1. elementary step HCOOH* → HCO* + OH* over Ru(0001) in the presence of 5.9 preadsorbed CO species per nm², 1.02 nm² surface supercell: rev-vdW-DF2 (remark: not checked against measurements; an adsorbed state may be short-lived) reaction energy (each species adsorbed separately) -0.35 eV
2. the reaction HfH(cyclo[CCHCHCHCH])CpCl* → HfH(cyclo[CCHCHCHCH])Cl* + (Cp)* on Hf/N-terminated HfN(100): rev-vdW-DF2 (remark: this method puts whole depositions too far uphill) reaction energy (each species adsorbed separately) -0.05 eV
3. surface reaction Al(acac)(ads) → Al(ads) + acac(ads) on Pt(111), acac: acetylacetonate: optB88-vdW//rev-vdW-DF2 (remark: this method puts whole depositions too far uphill) reaction energy (each species adsorbed separately) 2.29 eV
4. Si0.5Ge0.5(100)-(2×1), with one H on each dimer atom, etch step (*Si)GeF3 + HF(g) + H2O(g) → *SiH + GeF4(g) + H2O(g) (HF breaking the last Ge-Si back bond, with H2O as the proton's relay; once the site has reacted with 2 HF), at the Ge that starts bonded to F at 1.73, F at 1.75, F at 1.75 and Si at 2.39 Å, whose 2.39 Å bond breaks, 1.22 nm² cell: HSE06-D3(BJ)//r²SCAN+rVV10 (remark: not checked against measurements; may include the relief of strain in an etched pit; one random arrangement of the alloy) reaction energy (from the separated reactants to the separated products) 0.32 eV, reaction energy (from the separated reactants to the adsorbed products, before desorption) -0.49 eV, desorption energy of both gaseous products 0.81 eV
5. reaction SiH3CH3* → CH3* + SiH3* on Ru/Si-terminated CsCl-type RuSi(110) precovered with 3.1 PF3 per nm², 0.97 nm² surface supercell: r²SCAN+rVV10//rev-vdW-DF2 (remark: not checked against measurements; it may split as it lands) reaction energy (each species adsorbed separately) 0.56 eV
6. Cl loss from Si₂Cl₆* to give SiCl₂SiCl₃* and Cl* on the Si-terminated (111) facet of C54-type TiSi₂ already carrying 8.8 Si adatoms per nm², 1.36 nm² surface supercell: RPBE//rev-vdW-DF2 (remark: not checked against measurements) reaction energy (each species adsorbed separately) -0.51 eV
7. the reaction HN(CH3)2* → N(CH3)2* + H* on Al-terminated γ-TiAl(110) precovered with 17.5 Al per nm², 1.37 nm² cell: r²SCAN+rVV10//rev-vdW-DF2 (remark: not checked against measurements; the slab's lower magnetic state isn't used) reaction energy (each species adsorbed separately) -0.41 eV
8. H-terminated Ge(110) (one H per surface Ge atom), etch step F2(g) → F (on the site's neighbour Ge) + F (on the site's own Ge), with the surface's Ge-Ge (the named bond) parted (the first reaction of F2 near the Ge-Ge chain bond of (*Ge)(*GeH)2GeF), 1.36 nm² supercell: HSE06-D3(BJ)//r²SCAN+rVV10 (remark: not checked against measurements) reaction energy (from the separated reactants to the product) -5.46 eV
9. AlHI₂* → AlI₂* + H*, Al/Cu-terminated η2-CuAl(001), axes b < c < a: optB88-vdW//rev-vdW-DF2 (remark: this method puts whole depositions too far uphill) reaction energy (each species adsorbed separately) 0.12 eV
10. otherwise H-covered diamond(110) surface, reaction CH3* → CH2* + H* (decomposition of an adsorbed fragment; the group's H moves to a surface C atom that is bonded to its site) at two bonded surface atoms (C-CH3 and bare C), 1.07 nm² surface cell: r²SCAN+rVV10 (remark: not checked against measurements) reaction energy -0.01 eV
11. MeCp* + O* → cyclo[C(CH₂)CHCHCHCH]* + OH* over Rh(100): RPBE//rev-vdW-DF2 (remark: not checked against measurements) reaction energy (each species adsorbed separately) -0.36 eV
12. the reaction H2* → 2 H* on Mo(321) precovered with 7.2 Br per nm², 1.11 nm² cell: rev-vdW-DF2 (remark: not checked against measurements) reaction energy (each species adsorbed separately) -1.26 eV